With r2SCAN+SOC, we obtain for monoclinic Be2Zn2TeS3 (Pm) a mixing enthalpy with respect to Pmn21 BeZnTe2 and Pmn21 BeZnS2 of 51.26 meV per atom.